[rev-vdW-DF2] Sb2SeTe2 (space group P-1), Cl substituting for Se (6-fold site), 1 in 6: energy of substitution = -0.32 eV
[TM] MgTiCu₄In₂ (space group P4/mmm), Hf(Ti), 1 in every 4 substituted (remark: doubtful: it includes the strain energy of another functional's geometry): energy of substitution = -0.12 eV
[GGA-PBEsol] BaGa₄O₇ (space group C2/c), F(O) (site 3 of 4), 1 in every 14 substituted: energy of substitution = 0.80 eV
[GGA-PBEsol] BGO (bismuth orthogermanate), Ru(Bi), 1 in every 8 substituted: energy of substitution = 3.67 eV
[HSE] RbKCuAs (space group P2₁/m), Cs(Rb), 1 in every 8 substituted: energy of substitution = 0.05 eV
[GGA-PBEsol] YTaN2 (space group R-3m), Lu substituting for Y, 1 in 7: energy of substitution = -0.06 eV
[r²SCAN] Ti₂In₃ (space group P4/m), Ta(Ti), 1 in every 12 substituted: energy of substitution = 0.92 eV
[WC] TlSe-type InGaSe₂, Hg(Ga), 1 in every 8 substituted (remark: doubtful: it includes the strain energy of another functional's geometry): energy of substitution = 1.33 eV
[MACE-MPA-0+D3(BJ) (machine-learned potential)] Hg₃ZnTe₄ (space group I4̄2m), Cd(Hg) (site 1 of 2), 1 in every 12 substituted: energy of substitution = -0.52 eV
[GGA-PBEsol] Ba₂AuO₂Br (space group R3̄m), Te(Br), 1 in every 4 substituted: energy of substitution = 3.10 eV
[HSE] Hf₂ZrS₄Se₂, Sc(Zr) in a sheet, 1 in every 4 substituted (remark: doubtful: it includes the strain energy of another functional's geometry): energy of substitution = 0.77 eV
[MS-PBEl] Cr₂TiTa₂C₅ (space group R3m), Nb(Ti), 1 in every 4 substituted (remark: not the ground state; doubtful: it includes the strain energy of another functional's geometry): energy of substitution = 0.64 eV
[MACE-MPA-0 (machine-learned potential)] Ba₂PtPdGa₆ (space group R3̄m), Cd(Ga), 1 in every 18 substituted: energy of substitution = 0.26 eV
[GGA-PBEsol] SrRuCoAs₂ (space group I4̄m2), Ba(Sr), 1 in every 5 substituted: energy of substitution = -0.02 eV
[HSE] double perovskite caesium sodium bismuth chloride, I(Cl), 1 in every 18 substituted: energy of substitution = 0.96 eV
[PET-OMat-S (machine-learned potential)] zinc-blende GaAs (space group F-43m), Br substituting for As, 1 in 27: energy of substitution = 0.59 eV
[GGA-PBEsol] Si7C4Ge3 (space group P1), B substituting for C (site 1 of 4), 1 in 8: energy of substitution = -0.41 eV
[GGA-PBEsol] AgCuHgSiSe₄ (space group I4̄), Zn(Hg), 1 in every 4 substituted: energy of substitution = -0.60 eV
[r²SCAN+rVV10] LaMn₂BSi₂ (space group P4/mmm), Al(Si), 1 in every 8 substituted (remark: doubtful): energy of substitution = 0.32 eV
[r²SCAN] MoSi2-type Ti₂Pd, Si(Ti), 1 in every 18 substituted: energy of substitution = -0.43 eV
[GGA-PBEsol] Cu₂WO₅ (space group C2/m), N(O) (4-fold site), 1 in every 20 substituted (remark: doubtful): energy of substitution = 2.71 eV
[MACE-MPA-0 (machine-learned potential)] β-Mn-type Mo₃Al₂C, Cr(Mo), 1 in every 12 substituted: energy of substitution = 0.01 eV
[r²SCAN] Y₆UO₁₂ (space group R3̄), N(O) (4-fold site), 1 in every 24 substituted (remark: doubtful: it includes the strain energy of another functional's geometry): energy of substitution = 5.71 eV
[PET-OMat-S (machine-learned potential)] Hg₄Zn₃Se₂Te₅ (space group Cm), In(Hg) (site 3 of 4), 1 in every 12 substituted: energy of substitution = -0.48 eV
[GGA-PBEsol] Pb₃SnSSe₃ (space group Pmm2), As(Se) (site 2 of 3), 1 in every 12 substituted (remark: doubtful): energy of substitution = 1.09 eV
[r²SCAN] B4 zinc monoxide, Se(O), 1 in every 24 substituted: energy of substitution = 2.78 eV
[r²SCAN] ThPdPb (space group F4̄3m), Ir(Pd), 1 in every 8 substituted: energy of substitution = 0.44 eV
[MACE-MPA-0 (machine-learned potential)] YMnCrSi₂ (space group I4̄m2), Lu(Y), 1 in every 5 substituted: energy of substitution = 0.16 eV
[PET-OMAD-S (machine-learned potential)] BaPd₃Ga₂ (space group P6/mmm), Au(Pd), 1 in every 18 substituted: energy of substitution = 0.52 eV
[r²SCAN] Hf2Sb (space group I4/mmm), Cd substituting for Sb, 1 in 16: energy of substitution = 1.49 eV
[r²SCAN+SOC] BaCuZnAl (space group R3m), Cd substituting for Al, 1 in 8 (remark: doubtful: it includes the strain energy of another functional's geometry): energy of substitution = 0.39 eV
[SevenNet-l3i5 (machine-learned potential)] La₆Sn₂NO (space group Fm3̄m), F(O), 1 in every 4 substituted: energy of substitution = 0.29 eV